Calculations on rhombohedral Sn2CGe in R3m with DFT-PBEsol yield an elastic constant C33 of 157.4 GPa, an elastic constant C44 of 33.38 GPa, a Poisson's ratio (Hill average) of 0.284, a Vickers hardness (empirical estimate) of 5.553 GPa, a longitudinal speed of sound in a polycrystal of 4.457 km/s and a transverse speed of sound in a polycrystal of 2.449 km/s.
With r2SCAN+D3(BJ), we obtain for monoclinic InTe in Cm a lattice constant a of 7.481 Å, a lattice constant b of 4.319 Å, a lattice constant c of 9.241 Å, a density of 5.601 g/cm³, a mean distance to the nearest neighbour of 2.813 Å and a mean distance from Te to its 3 nearest neighbours of 2.846 Å. Experiment gives InTe (tetragonal, I4/mcm) a density of 6.29 g/cm³.